1. F on O's site in amorphous InGaZnO4 of low density (4.75 g/cm³), mean over sites: DD-PBE0 (remark: a learned potential made the glass; not checked against measurements) Fermi level, counted upwards from the conduction band minimum, at which the ion takes two electrons and parts into a neutral O vacancy and a distant ion (charge +1) -0.32 eV
2. O-site F in amorphous Ga-Zn mixed oxide ([Ga]:[Zn] = 5:1), mean of 8 replaced O sites, each bonded to 3 Ga: HSE (remark: a learned potential made the glass; not checked against measurements) Fermi level, counted upwards from the conduction band minimum, at which the ion takes two electrons and parts into a neutral O vacancy and a distant ion (charge +1) -0.12 eV